| crystal | space group | system | functional | remark | result |
|---|---|---|---|---|---|
| In-Ga-O in the amorphous phase (In:Ga at. ratio 1:2) | - | O atom (bonded to 2 In and 1 Ga; 2.77 Å from the defect) at interstitial H (charge -1; as H on metal; nearest metals Ga at 1.6 Å, Ga at 2.0 Å, Ga at 2.9 Å, Ga at 3.0 Å and In at 3.1 Å) | DFT (r2SCAN) | such values missed their lab check; a learned potential made the glass; usually not the lowest form at this charge | electric quadrupole coupling constant C_Q of the O-17 nucleus 5.02 MHz; η_Q 0.24 |
| low-cristobalite SiO₂(101) (single-silanol coverage: 4.9 nm⁻²) | - | band of the antisymmetric Ge-O stretch of OH bonded to Ge (mixed with the Ge-O stretch of O bonded to Ge and Hf; torsion of OH bonded to Ge; one mode per cell) at the reacting site after the step Ge-O-H* + Hf(NMe2)4 → Ge-O-Hf(NMe2)3* + HNMe2 (earlier: GeCl4 binds at O-H and loses Cl as HCl, then H2O replaces the grafted group's Cl with OH, releasing HCl (three times)), 1.6 nm² surface cell | r2SCAN+rVV10 | the product may have lower forms | avg. bond length (stretching bonds) 1.749 angstrom; Cartesian force constant of the bonded pair projected onto the bond axis 23.8 eV/Å²; relative weight of the specified vibration in the band 30 % |
| amorphous HfO2 with 6.7 OH per nm², then modified (OH replaced by Cl: 5.0 per nm²) | - | recoil ejection of HfCl from the surface, kick along the outward normal to the group HfCl as a whole, which has 3 Hf-O and 2 Hf-Cl bonds to the surface and whose Hf lies 2.36 Å below the highest atom, 1.19 nm² cell at 0 K, one trajectory after a recoil of 13.25 eV, the departing fragment being the kicked atoms with any ligands that hung on them, less any that have broken away | r2SCAN molecular dynamics | may be off, as the trajectory didn't conserve energy well; a learned potential made the glass | E_⊥ of the departing fragment at 14.8 fs 11.68 eV; E_⊥ of the departing fragment at 32.8 fs 8.15 eV; E_⊥ of the departing fragment at 52.3 fs 5.04 eV; E_⊥ of the departing fragment at 79.23 fs 2.87 eV; E_⊥ of the departing fragment at 115.23 fs 1.87 eV; E_⊥ of the departing fragment at 154.23 fs 1.73 eV |
| the reaction H2* → 2 H* on Si-terminated CoSi2(111) precovered with 9.9 Cl per nm² | - | 1.12 nm² cell | optB88-vdW//rev-vdW-DF2 | the same calculation in rev-vdW-DF2 missed its lab check on clean surfaces' barriers; the layer has a lower arrangement that the search missed; the barrier may be too high, as the path starts above the reactants' lowest state; the surface itself rearranges; counts from the reactant's rearranged layer; the top may be too high, as its layer is in a higher form than the reactant's; may include a further rebuilding of the surface; DFT didn't follow the whole path | apparent activation energy relative to the gas-phase reactant 1.54 eV |
| F⁻-mediated splitting of Ti(OH)₃-OTi(OH)₃ (TiO₂ model cluster) at its Ti–O bond under aqueous conditions | - | 3 additional explicit waters, etchant concentration 1 mol/L, via initial coordination of the entering group to the metal | PBE0-D3(BJ)/SMD//B3LYP-D4 | this method missed its lab check; the metal has fewer neighbors than in many solids, so may react far more easily than its film; the metal may hold too few waters; ωB97M-V's barriers on metals are below measured ones; forms with a further bridge, which can be much lower, were left out | effective activation Gibbs energy at 25 °C (maximum rise above the lowest preceding minimum, reactants included) 61.3 kJ mol⁻¹; base-10 logarithm of the per-bond Eyring rate in s⁻¹ at 25 °C and an etchant concentration of 1 mol L⁻¹ 2.1 |
| H-terminated Ge(111) (one H per surface Ge atom) | - | etch step Br2(g) → Br (on a further Ge) + Br (on a further Ge), with the surface's Ge-Ge and Ge-Ge parted, and Ge-H formed (the first reaction of Br2 near the Ge-Ge back bond of (*Ge)GeBr3), cell area 1.25 nm² | HSE06-D3(BJ)//r2SCAN+rVV10 | its k-points omit Γ, so the gap may be too wide | calculated HOMO–LUMO gap of the thin slab before the step, including surface states 1.82 eV; slab HOMO energy vs. vacuum before the reaction step -5.47 eV; slab LUMO energy vs. vacuum before the reaction step -3.65 eV; calculated HOMO–LUMO gap of the thin slab at the transition state, including surface states 0.94 eV; calculated gap between the highest occupied and lowest unoccupied levels of the thin slab with adsorbed products, including surface states 1.41 eV |
| Pb at the coincidence-site interface joining Mo(001) to TiN(001) | - | areal solute density 1/0.79 nm⁻², commensurate 8:9 surface cells, θ = 45°, ε(TiN) = -0.7%, -0.7% | RPBE | the same calculation in r2SCAN missed its lab check; an idealized interface, with no sites tried inside the TiN | effect of solute on work of separation, per solute atom, Rice-Wang (positive = cohesion-enhancing, negative = embrittling), TiN-side fracture surface carrying the solute 0.11 eV |
| wurtzite CdS (P63mc) with In on 2.78% of the Cd sites (5.5×10²⁰ cm⁻³) | - | periodic array of neutral dopants, at the undoped r2SCAN+rVV10 lattice, no spin-orbit coupling | TASK on r2SCAN geometries | not checked against measurements | VBM shift upon doping, with host-core alignment -0.028 eV; remaining spectral weight at the top of the valence band 97 %; VBM weight on In 0.1 %; change in CBM energy due to doping, with the host atom cores as reference -0.150 eV; fraction of spectral weight preserved at the conduction band edge 93 %; In contribution to the conduction band minimum 7.5 % |
| monoclinic ZrO₂ | P2₁/c | substitutional Al on the Zr site next to substitutional Al on the Zr site, charge -1, spin 1/2, about C1 symmetry, nucleus: Al with 6 O at 1.88 to 2.01 Å, part of the defect, 1.92 Å from the atom with the most spin | r2SCAN on HSE06 geometries | this charge is never the stable one | e²qQ/h of ²⁷Al 3.30 MHz; site spin magnetisation (Voronoi-cell integration) -0.007 electrons |
| 3C-SiC | F-43m | substitutional Zn on the Si site, total magnetic moment 3 μB for q = +1 and 2 μB for q = 0 | DD-r2SCAN | - | ε(+1/0) − E_v 0.49 eV; E_c − ε(+1/0) 2.12 eV |
| a-InGaZnO (In:Ga:Zn = 2:1:2) | - | nearest metal to an H on metal at an O vacancy holding one H (charge -1; with two electrons trapped on metals) | LAK ΔSCF on r2SCAN geometries | not checked against measurements; a learned potential made the glass; without the cell's charged background, about 0.2 eV higher per unit of positive charge; some sites may ionize in a larger cell; most sites are probably less stable than at charge +1 | mean shift in Zn 2p core-electron binding energy (ΔCEBE) across 7 sites where the atom is zinc, measured from that element's average in the defect-free film 0.18 eV; Zn 2p BE shift vs. the defect-free film's Zn mean (lowest of 7 Zn sites) -0.11 eV; Zn 2p binding energy minus its mean over Zn atoms in the defect-free film, highest of 7 sites where the atom in question is Zn 0.55 eV |
| β-Ga₂O₃ | - | substitutional Zr on the Ga site next to substitutional Zn on the Ga site, charge +1, spin 1/2, on the Ga site with 4 O at a mean 1.84 Å and the Ga site with 6 O at a mean 2.00 Å, about C1 symmetry, nucleus: Ga with 4 O at 1.83 to 1.88 Å, 3.25 Å from the atom with the most spin | PBEsol on HSE06 geometries | - | ⁶⁹Ga quadrupole coupling constant 19.8 MHz; site spin magnetisation (Voronoi-cell integration) -0.001 electrons |
| amorphous In-Ga-Zn oxide (In:Ga:Zn = 3:2:1) | - | Ga atom (neighbours O at 1.82, 1.83, 1.85 and 1.92 Å; nearest metal Ga at 2.84 Å), defect-free, quenched sample 7 | r2SCAN ΔSCF | not checked against measurements; a learned potential made the glass | core-electron binding energy shift ΔCEBE of Ga 2p from the Ga mean in the defect-free film 0.14 eV |
| titanium tantalum nitride TiTaN₂ | I4₁/amd | Fe hopping between interstitial positions, atomically ordered alloy | PBEsol on r2SCAN geometries | not checked against measurements | E_m along [010] 0.64 eV; migration barrier in all three dimensions 0.64 eV; transition-state solution energy of Fe, highest saddle, vs. elemental bulk Fe 6.34 eV |
| Si DB backed by three O atoms near the Si₀.₇₅Ge₀.₂₅(001)/SiO₂ interface, Si₀.₇₅Ge₀.₂₅ strained to Si | - | 3.6 Å into the amorphous SiO2 from interface 2, total charge 0, reaction: Si-H + H2S → Si-SH + H2 | RPBE + transition-state theory with a kT/h prefactor | one path at one site in one model; the products have a lower arrangement; not checked against measurements | base-10 logarithm of the reverse rate constant (s⁻¹) including zero-point energy at 125 °C -9.2; base-10 logarithm of the reverse rate constant (s⁻¹) including zero-point energy at 400 °C 0.1 |
| short-circuited TiN(111)/Hf₀.₅Zr₀.₅O₂(001)/TiN(111) capacitor with a polar Pca2_1 film and Ti-terminated electrodes | - | 8 cation planes thick, ordered alloy, rock-salt TiN strained to fit the film, abrupt single-domain model, polarization counted from cubic fluorite, with Mo in place of the metal of the electrode's first plane at its top interface, at the top electrode | PBEsol with a finer k-mesh on r2SCAN+rVV10 geometries | the same calculation in r2SCAN+rVV10 missed its lab check; includes any change in the interface's bonding | electron barrier with polarization pointing away from the electrode minus that with it pointing toward the electrode -0.55 eV |